Task: estimate the rev-vdW-DF2 result for NbCl5 on the bare ruthenium (0001) surface (not dissociated, surface concentration 0.99E14 cm-2).
Answer: shortest bond from adsorbate Nb to surface Ru 2.48 Å